DFT results

SiH3SiH2 adsorbed on Mo(110) precovered with 1.7 (CH3)3CN per nm², 1.75 nm² cell
functional: rev-vdW-DF2
shortest bond from adsorbate Si to surface Mo: 2.51 Å
shortest bond from adsorbate H to surface Mo: 1.87 Å
longest Si-H bond length within the adsorbate: 1.72 Å
Si-Si bond length within the adsorbate: 2.35 Å

SiCl2* on Si-terminated Mo5Si3(110)
functional: rev-vdW-DF2
shortest bond from adsorbate Si to surface Mo: 2.50 Å
Cl-Si bond length within the adsorbate: 2.10 Å

SiF2CH3 adsorbed on Si-terminated Mo3Si(110)
functional: rev-vdW-DF2
shortest bond from adsorbate Si to surface Mo: 2.57 Å
C-H bond length within the adsorbate: 1.10 Å
C-Si bond length within the adsorbate: 1.88 Å
Si-F bond length within the adsorbate: 1.63 Å

SiCl2F–MoSi2(110) adsorption system (tetragonal substrate, molybdenum/silicon surface termination)
functional: rev-vdW-DF2
shortest bond from adsorbate Si to surface Mo: 2.51 Å
shortest bond from adsorbate Si to surface Si: 2.70 Å
shortest bond from adsorbate Cl to surface Mo: 2.65 Å
F-Si bond length within the adsorbate: 1.61 Å
longest Si-Cl bond length within the adsorbate: 2.34 Å

SiH3(NMe2) adsorbed on bare β-Mo2N(001), coverage 0.69 per nm², intact
functional: rev-vdW-DF2
remark: partly dissociated, with a bond stretched by over 18%; the surface is metastable, as it has a lower form; at best metastable, as a reacted form is lower in r2SCAN+rVV10
shortest bond from adsorbate Si to surface Mo: 2.50 Å